Calculated properties

1. a-InGaZnO (In:Ga:Zn = 3:2:1), O atom (bonded to 1 In and 2 Ga; 3.59 Å from the defect) at interstitial H (charge -1; as a hydroxyl; nearest metals Zn at 2.4 Å, Ga at 2.4 Å, Ga at 2.5 Å, Ga at 2.7 Å and In at 2.9 Å): r2SCAN (remark: not checked against measurements; a learned potential made the glass; metals trap two of the electrons, and in HSE06 such forms are almost never as stable as charge +1; includes a lasting rearrangement of the glass; without the cell's charged background, about 0.2 eV higher per unit of positive charge; with the core hole its sign may differ) O 1s XPS binding energy shift (initial-state approximation) referenced to the mean of all O sites in the defect-free film -0.18 eV, initial-state oxygen 1s core-electron binding energy minus that of the same atom without the defect -0.06 eV
2. amorphous InZnO_x (In/Zn = 1/1), O atom (bonded to 3 In; 2.49 Å from the defect) at an O vacancy (charge +2; the missing O was bonded to 4 In; nearest metals In at 2.3 Å, In at 2.5 Å, In at 2.7 Å, In at 2.8 Å and Zn at 3.1 Å): r2SCAN (remark: not checked against measurements; a learned potential made the glass; includes a lasting rearrangement of the glass; without the cell's charged background, about 0.2 eV higher per unit of positive charge; with the core hole its sign may differ) O 1s XPS binding energy shift (initial-state approximation) referenced to the mean of all O sites in the defect-free film 0.04 eV, initial-state oxygen 1s core-electron binding energy minus that of the same atom without the defect -0.16 eV
3. a-InGaZnO (In:Ga:Zn = 1:1:4), O atom (bonded to 2 In and 2 Zn; 3.32 Å from the defect) at an O vacancy holding two H (charge 0; as two H on metals; the missing O was bonded to 2 In and 2 Zn; nearest metals In at 2.0 Å, Zn at 2.1 Å, Zn at 2.2 Å, In at 2.9 Å and Ga at 3.1 Å): r2SCAN (remark: not checked against measurements; a learned potential made the glass; with the core hole its sign may differ) O 1s XPS binding energy shift (initial-state approximation) referenced to the mean of all O sites in the defect-free film -0.28 eV, initial-state oxygen 1s core-electron binding energy minus that of the same atom without the defect -0.10 eV
4. amorphous In-Ga-Zn oxide (In:Ga:Zn = 1:4:1), O atom (bonded to 1 In and 3 Ga; 2.77 Å from the defect) at an O vacancy holding two H (charge +2; as one H on metal and a hydroxyl; the missing O was bonded to 3 Ga and 1 Zn; nearest metals Ga at 1.8 Å, Ga at 2.0 Å, Ga at 2.4 Å, Zn at 2.7 Å and Ga at 3.5 Å): r2SCAN (remark: not checked against measurements; a learned potential made the glass; without the cell's charged background, about 0.2 eV higher per unit of positive charge; with the core hole its sign may differ) O 1s XPS binding energy shift (initial-state approximation) referenced to the mean of all O sites in the defect-free film -0.15 eV, initial-state oxygen 1s core-electron binding energy minus that of the same atom without the defect -0.04 eV
5. a-In2O3, O atom (bonded to 3 In; to 4 In without the defect; 3.49 Å from the defect) at interstitial H (charge -1; as a hydroxyl; nearest metals In at 2.5 Å, In at 2.6 Å, In at 2.8 Å, In at 2.9 Å and In at 3.3 Å): r2SCAN (remark: not checked against measurements; a learned potential made the glass; it may ionize in a larger cell; metals trap two of the electrons, and in HSE06 such forms are almost never as stable as charge +1; without the cell's charged background, about 0.2 eV higher per unit of positive charge; with the core hole its sign may differ) O 1s XPS binding energy shift (initial-state approximation) referenced to the mean of all O sites in the defect-free film -0.07 eV, initial-state oxygen 1s core-electron binding energy minus that of the same atom without the defect -0.78 eV
6. amorphous InZnO_x (In/Zn = 1/3), O atom (bonded to 4 Zn; 4.00 Å from the defect) at an O vacancy (charge +2; the missing O was bonded to 4 Zn; nearest metals Zn at 1.5 Å, Zn at 1.9 Å, Zn at 2.8 Å, Zn at 2.9 Å and Zn at 3.0 Å): r2SCAN (remark: not checked against measurements; a learned potential made the glass; includes a lasting rearrangement of the glass; without the cell's charged background, about 0.2 eV higher per unit of positive charge; with the core hole its sign may differ) O 1s XPS binding energy shift (initial-state approximation) referenced to the mean of all O sites in the defect-free film 0.07 eV, initial-state oxygen 1s core-electron binding energy minus that of the same atom without the defect 0.34 eV
7. a-InGaZnO (In:Ga:Zn = 10:1:1), O atom (bonded to 2 In and 1 Ga; 3.54 Å from the defect) at interstitial H (charge -1; as a hydroxyl; nearest metals In at 2.6 Å, In at 2.6 Å, In at 2.7 Å, In at 2.8 Å and In at 3.1 Å): r2SCAN (remark: not checked against measurements; a learned potential made the glass; it may ionize in a larger cell; metals trap two of the electrons, and in HSE06 such forms are almost never as stable as charge +1; without the cell's charged background, about 0.2 eV higher per unit of positive charge; with the core hole its sign may differ) O 1s XPS binding energy shift (initial-state approximation) referenced to the mean of all O sites in the defect-free film 0.32 eV, initial-state oxygen 1s core-electron binding energy minus that of the same atom without the defect 0.30 eV
8. amorphous In-Ga oxide (In:Ga = 2:1), O atom (bonded to 1 In and 2 Ga; 3.38 Å from the defect) at an O vacancy holding two H (charge +2; as one H on metal and a hydroxyl; the missing O was bonded to 2 In and 1 Ga; nearest metals Ga at 1.9 Å, In at 2.2 Å, In at 2.2 Å, In at 3.4 Å and In at 3.7 Å): r2SCAN (remark: not checked against measurements; a learned potential made the glass; without the cell's charged background, about 0.2 eV higher per unit of positive charge; with the core hole its sign may differ) O 1s XPS binding energy shift (initial-state approximation) referenced to the mean of all O sites in the defect-free film -0.14 eV, initial-state oxygen 1s core-electron binding energy minus that of the same atom without the defect 0.05 eV
9. a-InGaZnO (In:Ga:Zn = 1:3:6), O atom (bonded to 1 In, 1 Ga and 2 Zn; 2.50 Å from the defect) at an O vacancy with one H 3.7 Å away (charge -1; as H on metal; the missing O was bonded to 1 Ga and 3 Zn; the metals nearest to the vacant site are Ga at 1.3 Å, Ga at 1.7 Å, Zn at 2.3 Å, Zn at 3.3 Å and Zn at 3.4 Å): r2SCAN (remark: not checked against measurements; a learned potential made the glass; metals trap two of the electrons, and in HSE06 such forms are almost never as stable as charge +1; without the cell's charged background, about 0.2 eV higher per unit of positive charge; with the core hole its sign may differ) O 1s XPS binding energy shift (initial-state approximation) referenced to the mean of all O sites in the defect-free film 0.16 eV, initial-state oxygen 1s core-electron binding energy minus that of the same atom without the defect 0.01 eV
10. amorphous GaZnO_x (Ga/Zn = 2/1), O atom (bonded to 2 Ga and 1 Zn; 2.82 Å from the defect) at interstitial H (charge -1; as a hydroxyl; nearest metals Ga at 2.5 Å, Ga at 2.5 Å, Ga at 2.6 Å, Ga at 3.0 Å and Ga at 3.1 Å): r2SCAN (remark: not checked against measurements; a learned potential made the glass; metals trap two of the electrons; includes a lasting rearrangement of the glass; without the cell's charged background, about 0.2 eV higher per unit of positive charge; with the core hole its sign may differ) O 1s XPS binding energy shift (initial-state approximation) referenced to the mean of all O sites in the defect-free film -0.18 eV, initial-state oxygen 1s core-electron binding energy minus that of the same atom without the defect -0.28 eV
11. a-InGaZnO (In:Ga:Zn = 2:1:2), O atom (bonded to 1 In and 3 Zn; 3.55 Å from the defect) at an O vacancy with one H 2.2 Å away (charge -1; as H on metal; the missing O was bonded to 3 In and 1 Ga; the metals nearest to the vacant site are Ga at 1.6 Å, In at 2.2 Å, In at 2.5 Å, In at 2.5 Å and Ga at 3.4 Å): r2SCAN (remark: not checked against measurements; a learned potential made the glass; it may ionize in a larger cell; metals trap two of the electrons, and in HSE06 such forms are almost never as stable as charge +1; without the cell's charged background, about 0.2 eV higher per unit of positive charge; with the core hole its sign may differ) O 1s XPS binding energy shift (initial-state approximation) referenced to the mean of all O sites in the defect-free film -0.46 eV, initial-state oxygen 1s core-electron binding energy minus that of the same atom without the defect -0.36 eV
12. a-InGaZnO (In:Ga:Zn = 2:1:3), O atom (bonded to 2 In and 1 Zn; 2.67 Å from the defect) at interstitial H (charge +1; as a hydroxyl; nearest metals Zn at 2.4 Å, In at 2.5 Å, Zn at 2.7 Å, In at 2.7 Å and Ga at 3.0 Å): r2SCAN (remark: not checked against measurements; a learned potential made the glass; includes a lasting rearrangement of the glass; without the cell's charged background, about 0.2 eV higher per unit of positive charge; with the core hole its sign may differ) O 1s XPS binding energy shift (initial-state approximation) referenced to the mean of all O sites in the defect-free film -0.11 eV, initial-state oxygen 1s core-electron binding energy minus that of the same atom without the defect 0.11 eV